Relaxed structures from a DFT study of V on Al's site at the threading mixed (a+c) dislocation in AlN (P63mc)

They can include metastable forms and reference structures, such as a clean host or a free molecule. Learned potentials proposed many of the starting structures, and made any amorphous part.

The defect in the dipole's cell (Al335N336V, net moment 2 μB), relaxed in r2SCAN:
672
Lattice="18.421 -18.8895 1.8583 18.7425 18.8895 -2.6399 0 0 9.9566" pbc="T T T"
N 22.89 11.657 -1.551
N 16.704 11.746 -1.478
Al 27.501 7.229 -1.397
N 19.827 11.7 -1.433
N 15.29 14.509 -1.379
Al 25.941 9.853 -1.268
N 18.456 14.422 -1.26
N 21.547 14.377 -1.289
Al 24.441 7.209 -1.074
Al 13.5 9.944 -1.147
Al 26.082 4.581 -1.03
Al 15.114 7.205 -0.997
Al 22.876 9.873 -1.001
Al 24.459 12.52 -1.024
N 20.376 17.098 -0.987
N 17.29 17.155 -0.984
Al 18.262 7.216 -0.883
Al 21.371 7.203 -0.908
Al 16.655 9.923 -0.944
Al 19.786 9.897 -0.895
Al 15.136 12.659 -0.942
Al 27.893 2.028 -0.762
Al 16.839 4.516 -0.794
Al 19.963 4.52 -0.764
Al 23.044 4.521 -0.834
Al 18.296 12.602 -0.803
Al 21.402 12.57 -0.829
Al 34.48 0.985 -0.663
Al 31.398 1.241 -0.705
Al 24.849 1.851 -0.663
Al 18.685 1.82 -0.572
Al 21.772 1.82 -0.593
Al 16.943 15.335 -0.616
Al 20.058 15.284 -0.588
Al 29.575 -0.505 -0.538
Al 23.592 -0.879 -0.369
Al 26.662 -0.804 -0.376
N 31.895 4.726 -0.355
Al 18.891 18.009 -0.288
Al 25.461 -3.566 -0.095
Al 9.437 0.451 -0.072
Al 33.394 3.731 -0.127
N 30.389 -4.283 -0.012
N 7.094 4.414 -0.015
Al 28.648 -3.465 0.125
Al 6.545 0.776 0.05
Al 3.486 0.865 0.054
Al 27.193 -6.247 0.198
Al 13.18 -3.682 0.236
N 8.838 7.101 0.308
Al 5.427 3.536 0.385
N 29.03 4.605 0.386
N 10.375 4.27 0.484
N 27.456 7.237 0.481
N 10.41 9.918 0.467
Al 30.359 -6.128 0.555
N 8.713 -4.669 0.63
Al 8.618 3.432 0.602
N 25.903 9.876 0.616
Al 11.768 -6.373 0.708
Al 7.196 6.207 0.703
N 11.968 7.117 0.659
N 7.171 -7.279 0.79
V 30.595 3.569 0.77
N 24.423 7.208 0.813
N 13.523 9.946 0.77
N 32.626 -1.581 0.89
N 26.064 4.554 0.851
Al 29.044 6.379 0.895
N 15.129 7.193 0.916
N 22.853 9.887 0.891
N 24.411 12.558 0.863
Al 10.26 -9.021 0.979
Al 10.269 -3.881 0.996
N 13.681 4.411 0.968
Al 10.365 6.124 1.047
N 18.272 7.209 1.021
N 21.37 7.2 0.988
Al 27.479 8.999 1.042
N 16.665 9.926 0.963
N 19.78 9.905 1.005
N 15.154 12.673 0.968
Al 32.219 -3.409 1.086
N 27.918 1.935 1.126
N 16.859 4.495 1.114
N 19.979 4.506 1.137
N 23.051 4.507 1.059
N 18.284 12.621 1.099
N 21.37 12.596 1.067
Al 8.743 -6.417 1.201
N 5.814 -4.577 1.161
N 34.481 1.034 1.245
N 31.376 1.413 1.212
N 24.867 1.821 1.238
Al 11.94 8.973 1.202
N 29.554 -0.571 1.339
N 12.502 1.61 1.332
N 15.61 1.763 1.319
N 18.706 1.801 1.331
N 21.793 1.802 1.308
Al 25.994 6.343 1.319
N 20.009 15.318 1.313
N 16.903 15.358 1.288
Al 27.633 3.735 1.41
Al 13.559 6.258 1.422
Al 24.412 8.984 1.373
Al 13.519 11.783 1.363
N 7.788 -1.97 1.495
N 20.531 -0.908 1.542
N 23.612 -0.901 1.531
N 26.672 -0.844 1.522
Al 12.164 3.438 1.545
Al 15.078 9.023 1.462
Al 22.908 11.652 1.537
N 4.716 -1.838 1.597
N 11.32 -1.33 1.634
N 14.356 -0.995 1.638
N 17.445 -0.918 1.575
Al 34.254 -0.801 1.59
Al 16.717 6.315 1.601
Al 19.843 6.312 1.638
Al 22.934 6.306 1.55
Al 18.222 9.014 1.582
Al 21.334 8.99 1.554
Al 16.691 11.727 1.591
Al 19.825 11.688 1.646
N 18.845 18.049 1.609
N 22.321 -14.389 1.707
N 19.205 -14.34 1.718
Al 7.377 -3.752 1.724
N 22.353 -3.619 1.745
Al 31.316 -0.514 1.739
Al 15.325 3.583 1.722
Al 24.621 3.633 1.653
Al 15.259 14.457 1.682
N 19.252 -3.613 1.762
N 25.485 -3.596 1.814
N 9.411 0.483 1.791
Al 18.455 3.614 1.782
Al 21.554 3.612 1.761
N 33.363 3.791 1.756
Al 18.434 14.393 1.813
Al 21.534 14.355 1.793
Al 18.829 -17.981 1.931
N 16.16 -14.267 1.87
N 20.933 -11.686 1.87
N 24.081 -11.736 1.933
N 22.553 -9.019 1.939
N 20.946 -6.316 1.882
N 24.071 -6.322 1.926
N 16.18 -3.632 1.868
N 6.553 0.815 1.94
Al 26.455 0.987 1.895
Al 29.506 1.275 1.906
N 17.836 -11.641 1.965
N 19.434 -8.989 1.959
N 17.849 -6.305 1.964
Al 4.384 -3.647 1.973
N 28.668 -3.485 2.024
Al 14.13 0.834 2.014
N 3.503 0.894 1.953
Al 17.201 0.898 1.997
Al 20.286 0.906 1.983
Al 23.372 0.917 1.95
Al 33.031 2.007 2.014
N 16.347 -8.972 2.128
N 25.698 -9.028 2.064
N 27.221 -6.264 2.108
N 13.155 -3.757 2.103
Al 17.273 17.118 2.091
Al 20.352 17.071 2.089
Al 20.727 -15.298 2.206
N 14.769 -11.593 2.237
N 14.782 -6.337 2.186
Al 19.024 -1.802 2.216
Al 22.108 -1.801 2.195
Al 25.198 -1.768 2.21
Al 28.286 -1.651 2.211
Al 11.171 0.522 2.178
Al 17.659 -15.259 2.282
Al 15.952 -1.823 2.287
Al 9.485 -1.491 2.332
Al 6.336 -1.021 2.274
Al 3.231 -0.927 2.326
N 5.449 3.571 2.292
Al 19.372 -12.581 2.444
Al 22.473 -12.618 2.423
N 13.268 -8.965 2.446
Al 20.822 -4.507 2.385
Al 23.942 -4.499 2.412
Al 12.901 -1.967 2.396
Al 20.985 -9.902 2.512
Al 19.41 -7.198 2.528
Al 22.511 -7.212 2.501
N 30.409 -6.134 2.477
Al 17.747 -4.504 2.458
N 8.632 3.435 2.492
Al 16.313 -12.531 2.626
Al 17.902 -9.876 2.615
Al 24.108 -9.931 2.56
Al 25.651 -7.197 2.61
N 11.716 -6.339 2.587
Al 27.118 -4.419 2.563
Al 8.187 1.591 2.648
Al 2.018 1.8 2.649
N 30.391 3.754 2.561
N 7.225 6.225 2.612
N 11.725 -11.586 2.669
Al 16.349 -7.198 2.693
Al 14.722 -4.548 2.655
Al 5.103 1.741 2.651
Al 27.249 -9.946 2.757
N 10.143 -3.659 2.767
Al 31.956 4.656 2.783
N 28.956 6.377 2.776
Al 14.842 -9.847 2.873
N 10.206 -8.992 2.859
Al 28.802 -7.12 2.871
N 27.425 8.986 2.928
Al 13.289 -12.49 3.023
Al 13.298 -7.203 3.01
N 32.165 -3.431 2.965
Al 7.097 4.374 3.047
N 10.42 6.125 2.97
N 8.687 -6.362 3.08
Al 11.704 -4.551 3.102
Al 30.429 -4.301 3.074
N 11.975 8.962 3.119
N 25.934 6.313 3.208
Al 11.79 -9.849 3.266
N 27.522 3.671 3.273
N 13.586 6.243 3.333
N 24.372 8.968 3.263
N 13.545 11.792 3.281
N 12.145 3.45 3.437
N 22.892 6.282 3.445
Al 8.809 7.088 3.368
N 15.095 9.02 3.373
N 22.89 11.658 3.427
Al 10.262 -7.246 3.45
N 34.216 -0.766 3.48
N 24.554 3.591 3.546
Al 29.057 4.656 3.479
N 16.713 6.301 3.506
N 19.818 6.295 3.539
N 18.22 9.013 3.486
N 21.313 8.984 3.451
Al 10.383 9.912 3.529
N 16.704 11.745 3.5
N 19.827 11.699 3.545
N 7.277 -3.666 3.59
N 31.29 -0.528 3.606
N 15.304 3.562 3.629
Al 10.423 4.298 3.57
Al 27.488 7.246 3.581
N 15.291 14.506 3.599
Al 8.832 -4.625 3.747
N 18.422 3.589 3.685
N 21.506 3.58 3.66
Al 11.95 7.126 3.719
Al 25.937 9.858 3.71
N 18.456 14.421 3.719
N 21.547 14.378 3.689
N 18.841 -17.949 3.833
N 26.426 0.949 3.796
N 29.516 1.305 3.79
Al 13.5 9.944 3.831
Al 7.22 -7.261 3.886
N 4.318 -3.602 3.865
N 14.103 0.8 3.909
N 17.166 0.865 3.896
N 20.244 0.873 3.884
N 23.328 0.878 3.852
N 33.013 2.049 3.891
Al 24.437 7.211 3.904
Al 32.627 -1.655 3.961
Al 13.658 4.453 4.029
Al 26.066 4.581 3.952
Al 15.113 7.205 3.981
Al 16.655 9.922 4.034
Al 22.874 9.874 3.977
Al 24.457 12.522 3.955
Al 15.137 12.658 4.036
N 20.376 17.098 3.991
N 17.29 17.154 3.994
N 20.742 -15.271 4.108
N 18.984 -1.835 4.115
N 22.071 -1.834 4.096
N 25.167 -1.805 4.111
N 28.253 -1.696 4.104
N 11.152 0.554 4.054
Al 23.038 4.521 4.145
Al 18.261 7.216 4.095
Al 21.369 7.203 4.07
Al 19.786 9.897 4.083
Al 21.401 12.571 4.149
N 17.658 -15.227 4.178
N 15.911 -1.861 4.184
N 9.426 -1.383 4.235
N 6.277 -0.967 4.177
N 3.177 -0.882 4.226
Al 27.885 2.034 4.221
Al 16.838 4.516 4.185
Al 19.961 4.52 4.215
Al 18.296 12.602 4.175
N 19.371 -12.561 4.341
N 22.486 -12.595 4.325
Al 5.828 -4.599 4.258
N 20.793 -4.528 4.286
N 23.927 -4.521 4.32
N 12.882 -2.021 4.276
Al 34.477 0.983 4.317
Al 31.392 1.246 4.291
Al 24.845 1.851 4.319
N 20.981 -9.894 4.412
N 19.386 -7.206 4.424
N 22.504 -7.218 4.406
N 17.705 -4.53 4.352
Al 12.503 1.675 4.402
Al 15.593 1.793 4.393
Al 18.684 1.82 4.407
Al 21.771 1.82 4.386
Al 16.943 15.334 4.362
Al 20.058 15.284 4.391
N 16.299 -12.508 4.514
N 17.882 -9.868 4.507
N 24.119 -9.925 4.468
N 25.662 -7.208 4.524
N 14.661 -4.582 4.539
N 27.119 -4.449 4.479
Al 29.571 -0.5 4.463
N 8.136 1.654 4.539
N 1.974 1.842 4.549
Al 17.358 -17.038 4.559
N 16.307 -7.208 4.582
Al 7.736 -2.044 4.594
Al 20.51 -0.89 4.619
Al 23.592 -0.88 4.61
Al 26.66 -0.806 4.604
N 5.062 1.787 4.55
N 27.277 -9.955 4.674
Al 4.686 -1.87 4.675
Al 11.29 -1.212 4.729
Al 14.342 -0.953 4.714
Al 17.428 -0.894 4.652
N 31.879 4.693 4.657
Al 18.89 18.01 4.69
Al 19.238 -14.372 4.8
Al 22.34 -14.418 4.781
N 14.806 -9.846 4.76
N 28.835 -7.137 4.79
Al 19.238 -3.596 4.84
Al 22.332 -3.601 4.819
N 13.251 -12.469 4.907
Al 20.946 -11.699 4.948
N 13.242 -7.227 4.894
Al 25.46 -3.567 4.885
Al 9.437 0.451 4.906
Al 33.41 3.71 4.862
Al 16.201 -14.306 4.957
Al 24.075 -11.748 5.001
Al 19.444 -8.988 5.04
Al 22.547 -9.017 5.013
Al 17.854 -6.292 5.048
Al 20.938 -6.304 4.96
Al 24.053 -6.307 4.999
N 11.62 -4.629 4.971
N 30.389 -4.286 4.966
Al 16.179 -3.606 4.953
Al 6.545 0.775 5.029
Al 3.485 0.865 5.032
N 7.094 4.414 4.963
Al 17.869 -11.657 5.05
N 11.741 -9.864 5.147
Al 25.678 -9.027 5.132
Al 28.65 -3.466 5.105
Al 16.375 -8.971 5.217
Al 27.193 -6.248 5.177
Al 13.18 -3.681 5.214
Al 14.828 -11.614 5.327
N 10.204 -7.273 5.33
Al 14.804 -6.317 5.28
N 28.981 4.658 5.329
N 8.838 7.101 5.286
Al 5.427 3.536 5.363
N 10.41 9.919 5.445
Al 13.314 -8.977 5.541
Al 30.359 -6.129 5.533
N 10.375 4.27 5.462
N 27.444 7.254 5.462
N 8.713 -4.665 5.608
Al 8.618 3.432 5.58
N 11.968 7.117 5.637
N 25.899 9.882 5.595
Al 11.768 -6.37 5.686
Al 30.561 3.897 5.7
Al 7.196 6.207 5.681
N 13.523 9.947 5.749
Al 11.786 -11.608 5.765
N 7.169 -7.275 5.768
N 26.063 4.559 5.833
N 24.418 7.211 5.791
N 24.409 12.56 5.842
N 32.625 -1.589 5.867
N 13.681 4.411 5.947
Al 29.025 6.413 5.886
N 15.129 7.193 5.894
N 16.664 9.926 5.942
N 22.851 9.888 5.869
N 15.155 12.672 5.946
Al 10.256 -9.014 5.956
Al 10.269 -3.877 5.975
N 23.05 4.507 6.038
Al 10.365 6.124 6.026
N 18.272 7.209 5.999
N 21.369 7.201 5.966
Al 27.474 9.011 6.025
N 19.779 9.905 5.983
N 21.37 12.596 6.045
N 5.813 -4.576 6.139
Al 32.221 -3.412 6.065
N 27.94 1.964 6.104
N 16.859 4.495 6.093
N 19.979 4.506 6.115
N 18.284 12.621 6.078
Al 8.741 -6.414 6.179
N 34.489 1.032 6.222
N 31.422 1.373 6.187
N 24.875 1.824 6.217
Al 11.94 8.973 6.181
N 29.549 -0.535 6.33
N 12.502 1.61 6.31
N 15.61 1.762 6.297
N 18.707 1.801 6.309
N 21.796 1.802 6.287
Al 25.987 6.349 6.299
Al 13.519 11.784 6.342
N 20.009 15.318 6.292
N 16.904 15.357 6.267
Al 27.639 3.757 6.399
Al 13.559 6.258 6.401
Al 15.078 9.023 6.44
Al 24.41 8.986 6.353
N 17.315 -16.997 6.456
N 7.788 -1.969 6.474
N 20.532 -0.908 6.52
N 23.613 -0.9 6.509
N 26.671 -0.837 6.496
Al 12.164 3.438 6.523
Al 22.932 6.307 6.53
Al 21.333 8.99 6.533
Al 22.907 11.653 6.516
N 4.715 -1.837 6.576
N 11.319 -1.331 6.612
N 14.356 -0.995 6.617
N 17.445 -0.918 6.553
Al 34.252 -0.8 6.565
Al 24.622 3.634 6.632
Al 16.717 6.315 6.579
Al 19.842 6.312 6.617
Al 18.222 9.014 6.561
Al 16.691 11.727 6.569
Al 19.825 11.688 6.624
N 18.846 18.049 6.588
N 22.32 -14.389 6.685
N 19.203 -14.339 6.695
Al 7.376 -3.75 6.702
N 19.252 -3.613 6.74
N 22.353 -3.619 6.724
Al 31.312 -0.515 6.715
Al 15.326 3.582 6.701
Al 21.555 3.612 6.74
N 33.392 3.783 6.731
Al 15.26 14.456 6.661
N 16.149 -14.268 6.842
N 20.933 -11.686 6.848
N 16.18 -3.633 6.846
N 25.486 -3.593 6.793
N 9.411 0.483 6.769
Al 18.455 3.614 6.76
Al 18.435 14.392 6.792
Al 21.534 14.355 6.772
Al 18.827 -17.981 6.911
N 24.081 -11.736 6.911
N 17.837 -11.642 6.942
N 19.434 -8.99 6.937
N 22.553 -9.019 6.917
N 17.849 -6.305 6.943
N 20.946 -6.316 6.861
N 24.072 -6.321 6.904
N 6.553 0.816 6.919
N 3.503 0.895 6.931
Al 23.378 0.918 6.928
Al 26.479 0.998 6.865
Al 29.581 1.39 6.887
N 25.699 -9.027 7.043
Al 4.383 -3.646 6.952
N 28.671 -3.476 7.002
Al 14.13 0.834 6.992
Al 17.202 0.898 6.975
Al 20.288 0.906 6.962
Al 33.032 2.007 6.991
N 16.348 -8.973 7.106
N 27.222 -6.261 7.086
N 13.155 -3.757 7.081
Al 17.274 17.119 7.068
Al 20.352 17.07 7.067
Al 20.726 -15.298 7.184
N 14.775 -11.596 7.212
N 14.783 -6.338 7.164
Al 19.024 -1.802 7.194
Al 22.109 -1.801 7.173
Al 25.2 -1.763 7.188
Al 28.29 -1.632 7.182
Al 11.171 0.522 7.156
Al 17.657 -15.257 7.257
Al 15.952 -1.823 7.265
Al 9.483 -1.488 7.31
Al 6.335 -1.02 7.253
Al 3.231 -0.927 7.304
N 5.45 3.571 7.27
Al 19.373 -12.581 7.422
Al 22.473 -12.618 7.401
N 13.27 -8.967 7.425
Al 17.747 -4.504 7.436
Al 20.822 -4.506 7.364
Al 23.943 -4.497 7.39
Al 12.901 -1.967 7.375
Al 20.986 -9.902 7.491
Al 24.108 -9.93 7.538
Al 19.41 -7.198 7.506
Al 22.512 -7.211 7.48
N 30.409 -6.133 7.456
Al 27.121 -4.413 7.54
N 8.632 3.435 7.47
N 30.434 3.689 7.468
Al 16.318 -12.533 7.607
N 11.725 -11.589 7.643
Al 17.903 -9.877 7.593
Al 25.652 -7.195 7.589
N 11.717 -6.34 7.565
Al 14.722 -4.549 7.634
Al 8.187 1.591 7.626
Al 5.103 1.741 7.629
Al 2.019 1.801 7.627
N 7.225 6.225 7.591
Al 27.249 -9.946 7.735
Al 16.349 -7.198 7.671
N 10.143 -3.66 7.746
N 10.206 -8.992 7.837
Al 28.803 -7.119 7.85
Al 31.972 4.624 7.77
N 28.974 6.349 7.767
Al 14.845 -9.848 7.853
N 32.168 -3.433 7.945
N 10.421 6.125 7.948
N 27.429 8.977 7.909
Al 13.302 -12.468 8
Al 13.299 -7.204 7.988
Al 7.097 4.374 8.026
N 8.687 -6.361 8.058
Al 11.704 -4.552 8.08
Al 30.43 -4.298 8.052
N 11.975 8.962 8.098
Al 11.792 -9.848 8.244
N 25.938 6.313 8.185
N 24.373 8.967 8.241
N 27.554 3.683 8.268
N 13.586 6.243 8.311
Al 8.809 7.088 8.347
N 13.545 11.793 8.259
Al 10.263 -7.245 8.428
N 12.145 3.45 8.415
N 22.894 6.282 8.424
N 15.095 9.021 8.351
N 21.314 8.984 8.429
N 34.218 -0.766 8.458
N 24.564 3.593 8.524
Al 10.423 4.298 8.548
Al 29.148 4.606 8.469
N 16.713 6.301 8.485
N 19.819 6.295 8.517
N 18.22 9.013 8.464
Al 10.383 9.913 8.507
N 7.278 -3.666 8.569
N 31.294 -0.535 8.588
N 15.304 3.562 8.607
N 21.51 3.581 8.639
Al 8.832 -4.625 8.725
N 18.423 3.589 8.664
Al 11.95 7.127 8.697
N 18.844 -17.949 8.812
N 4.317 -3.602 8.844
N 23.33 0.879 8.829
N 26.43 0.951 8.768
N 29.526 1.306 8.774
Al 7.218 -7.257 8.866
Al 32.633 -1.658 8.937
N 14.103 0.8 8.888
N 17.166 0.865 8.875
N 20.245 0.873 8.863
N 33.019 2.047 8.873
N 11.153 0.553 9.032
Al 13.658 4.453 9.008
N 20.744 -15.271 9.086
N 18.984 -1.834 9.094
N 22.072 -1.834 9.074
N 25.168 -1.802 9.09
N 28.25 -1.696 9.077
N 17.666 -15.226 9.153
Al 5.827 -4.598 9.237
N 15.911 -1.861 9.162
N 9.425 -1.382 9.213
N 6.277 -0.966 9.155
N 3.177 -0.881 9.204
N 19.373 -12.56 9.319
N 22.486 -12.594 9.304
N 17.705 -4.531 9.33
N 20.793 -4.528 9.264
N 23.927 -4.52 9.298
N 12.882 -2.022 9.254
N 20.981 -9.893 9.391
N 24.119 -9.924 9.446
N 19.386 -7.206 9.402
N 22.504 -7.218 9.384
Al 12.503 1.675 9.381
Al 15.593 1.793 9.372
Al 17.359 -17.037 9.535
N 16.303 -12.509 9.493
N 17.883 -9.868 9.485
N 25.662 -7.208 9.502
N 14.661 -4.584 9.518
N 27.119 -4.448 9.457
N 8.136 1.654 9.517
N 1.976 1.842 9.527
N 5.062 1.788 9.529
N 16.307 -7.21 9.56
Al 7.736 -2.044 9.572
Al 17.428 -0.894 9.63
Al 20.51 -0.89 9.597
N 27.278 -9.955 9.652
N 14.806 -9.853 9.738
Al 4.686 -1.87 9.653
Al 11.289 -1.212 9.707
Al 14.342 -0.953 9.692
Al 19.241 -14.372 9.778
Al 22.341 -14.417 9.759
N 28.835 -7.136 9.768
Al 19.238 -3.596 9.818
Al 22.332 -3.6 9.797
Al 16.212 -14.307 9.942
N 13.255 -12.486 9.867
Al 20.947 -11.699 9.927
N 13.242 -7.231 9.872
Al 20.938 -6.304 9.938
N 11.621 -4.632 9.949
Al 16.178 -3.607 9.931
Al 17.87 -11.657 10.03
Al 24.076 -11.748 9.98
Al 19.444 -8.988 10.019
Al 22.547 -9.017 9.992
Al 17.854 -6.293 10.026
Al 24.053 -6.306 9.977
N 11.744 -9.875 10.125
Al 25.678 -9.027 10.11
Al 16.374 -8.973 10.196
Al 14.825 -11.623 10.31
N 10.205 -7.278 10.308
Al 14.803 -6.318 10.258
Al 13.314 -8.982 10.52
Al 11.799 -11.623 10.75
N 17.319 -16.997 11.434
